Calculated properties

InN (11-20) surface, otherwise clean, reaction CH3* + H* → CH4(g) (recombinative desorption) at two bonded surface atoms (In-CH3 and N-H), lateral cell area of 1.40 nm²; ωB97M-V//r2SCAN+rVV10 (remark: r2SCAN+rVV10 missed its lab check on barriers; a higher saddle may lie on the way; the saddle covers only a later part of the step; the saddle covers only part of the step; the surface rearranged as it relaxed); reverse activation energy from the adsorbed products 1.04 eV
In-Zn-O in the amorphous phase (In:Zn at. ratio 2:1), O atom (bonded to 1 In and 2 Zn; to 2 In and 2 Zn without the defect; 3.93 Å from the defect) at an O vacancy holding one H (charge -1; as H on metal; the missing O was bonded to 4 In; nearest metals In at 2.0 Å, In at 2.2 Å, In at 2.3 Å, In at 2.6 Å and Zn at 3.5 Å); LAK on r2SCAN geometries (remark: such values missed their lab check; a learned potential made the glass; it may ionize in a larger cell; metals trap two of the electrons, and in HSE06 such forms are almost never as stable as charge +1; the sign means little, as η is near 1); nuclear quadrupole coupling constant C_Q of ¹⁷O 3.24 MHz
a free-standing (0001) film of 7 cation layers cut from wurtzite (P63mc) GaN, 2×2 cell, with 3 × (OH⁻ added on the positive face and H⁺ added on the negative face), doped with 1 Y for Ga per 35 Å² cell, dopants in the outermost cation layer at the polarization's negative face; r2SCAN+rVV10 (remark: not checked against measurements); average change in bond vectors upon doping, cation layer 1 counted from the polarization-positive face 0.00 Å; average change in bond vectors upon doping, cation layer 2 counted from the polarization-positive face 0.00 Å; average change in bond vectors upon doping, cation layer 3 counted from the polarization-positive face 0.00 Å; average change in bond vectors upon doping, cation layer 4 counted from the polarization-positive face 0.01 Å; average change in bond vectors upon doping, cation layer 5 counted from the polarization-positive face 0.02 Å; average change in bond vectors upon doping, cation layer 6 counted from the polarization-positive face 0.05 Å
gaseous MoOCl(OH), name: chloro(hydroxo)oxomolybdenum; binary-encounter-Bethe (BEB) theory on G0W0 levels//ωB97X-D3(BJ) (remark: not checked against measurements); total electron ionization cross section at 70 eV 11.8 Å²; total electron ionization cross section at 100 eV 11.7 Å²; total electron ionization cross section at 200 eV 9.55 Å²; total electron ionization cross section at 500 eV 5.77 Å²; total electron ionization cross section at 1000 eV 3.54 Å²
alpha-quartz SiO2, complex formed by S substituting for O and Zr substituting for Si, total magnetic moment 1 μB for q = +1 and 0 μB for q = 0; HSE06 hybrid DFT (remark: it has rearranged away from the named sites; one vibration describes it poorly; such barriers missed their lab check, and real ones can be far lower); ΔEb for hole capture, q = 0 (classical, from potential energy curves along the configuration coordinate) 0.21 eV; Marcus activation energy for hole capture by the defect in charge state 0 0.09 eV
ligand-exchange pathway from IrCl3 + SiH2Cl2 to IrHCl2 + SiHCl3 in the gas phase; CCSD(T)//ωB97X-D3(BJ) (remark: not checked against measurements; a large T1 diagnostic; strong spin-orbit coupling is left out); ΔH of reaction at 298 K -115.2 kJ mol⁻¹
amorphous phase of In-Ga-Zn-O with 1:2:1 cation stoichiometry, O atom (bonded to 1 In, 1 Ga and 1 Zn; 3.82 Å from the defect) at an O vacancy holding one H (charge +1; as H on metal; the missing O was bonded to 1 In and 2 Zn; nearest metals Zn at 1.9 Å, In at 1.9 Å, Zn at 1.9 Å, Ga at 3.5 Å and Ga at 3.7 Å); r2SCAN meta-GGA (remark: not checked against measurements; a learned potential made the glass; includes a lasting rearrangement of the glass; without the cell's charged background, about 0.2 eV higher per unit of positive charge; with the core hole its sign may differ); O 1s BE shift (initial state only) vs. mean O BE of the defect-free film 0.41 eV; initial-state chemical shift of the O 1s XPS binding energy from the same atom's defect-free value 0.05 eV
Aurivillius-phase SrBi2Ta2O9 (Cmc21), Ce substituting for Sr; r2SCAN with HSE06 band edges (remark: a lower state may be missing; a further charge may be stable; not checked against measurements); lowest stable charge state 0.00 e
reaction Co(acac)3* → Co(CH3C(O)CHC(CH2)O)(acac)2* + H* on Co/Si-terminated CoSi(100) precovered with 14.1 Si per nm², 1.56 nm² cell, acac: acetylacetonate; rev-vdW-DF2 (remark: the surface itself rearranges); dTS(C-H), breaking bond 1.54 Å; absolute value of the transition-state imaginary frequency, frozen slab 876 cm-1; q_ads(TS), net Bader charge -1.39 e; ZPE correction to the forward barrier -0.20 eV
third transition state in the aqueous cleavage of the Si-O bond of Si(NH2)(OH)2-OSiH3 (a cluster model of silicon oxynitride) by HF2⁻ with NH4⁺, 3 further explicit waters, etchant at 1 mol/L, its parts already together, associative path; at this point: Si-O breaks; B3LYP-D4/C-PCM; internuclear distance of the scissile Si–O bond to the leaving group 2.691 Å; abs(ν_imag) 98 cm-1
TaCl5 adsorbed on the clean Ta(110) surface, not dissociated, surface concentration 0.81E14 cm-2; r2SCAN+rVV10 (remark: this method missed its lab check; at best metastable, as a reacted form is lower in r2SCAN+rVV10); adsorption energy (negative if bound) -5.72 eV
bare GaAs(110), etch step (*As)2(*AsCl)GaCl → the surface without it + GaCl(g) (GaCl leaving; once the site has reacted with 1 Cl2), 1.35 nm² cell; RPBE//r2SCAN+rVV10 (remark: not checked against measurements; it's only for a move to another site); reaction energy to the adsorbed final state, before desorption 0.91 eV
BN (F-43m), vanadium substituting for B, charge -1, spin 3/2, about C3v symmetry, nucleus: B with 4 N at 1.51 to 1.59 Å, 2.6 Å from the atom with the most spin, mean of 6 alike; HSE06 hybrid DFT; e²qQ/h for ¹¹B -0.51 MHz; EFG asymmetry parameter η 0.89; atomic spin population (Voronoi partitioning) 0.018 electrons; s-orbital spin population in the atom's PAW sphere 0.003 electrons; p-orbital spin population in the atom's PAW sphere 0.007 electrons
a free-standing (010) film of 6 cation layers cut from polar orthorhombic (Pca21) Hf0.5Zr0.5O2, polar axis c, Hf and Zr in alternate planes, 2×1 cell, bare, doped with 1 Sr for Hf and 1 O vacancy per 53 Å² cell, dopants in the middle layers; r2SCAN+rVV10 (remark: not checked against measurements; includes a lasting rearrangement of the host; includes a rearrangement of a face); solution energy relative to rock-salt SrO and monoclinic HfO2 0.007 eV per Sr; magnitude of the doping-induced change in the vacuum-level step 1.29 eV
clean Pt(111) single-crystal surface, ordered monolayer of the phosphonic acid C11H25O3P (R-PO(OH)2 → RPO3H* + ½ H2, R = undecyl), coverage 4.28 molecules nm⁻², 2 per surface cell; r2SCAN+rVV10 on rev-vdW-DF2 geometries (remark: this kind of calculation missed its lab check; such changes were mostly too negative); work function shift ΔΦ on coating -1.84 eV
uncovered (0001) face of ruthenium, band of the symmetric Si-C stretch of CH3 bonded to Ru and Si (one mode per cell) at the reacting site before the step Cl* + SiMe3* → SiMe3Cl (earlier: SiMe3Cl dissociates at its bond to Cl), A_cell = 1.0 nm²; rev-vdW-DF2 (remark: such values missed their lab check in r2SCAN+rVV10); band position (harmonic approximation) 559 cm-1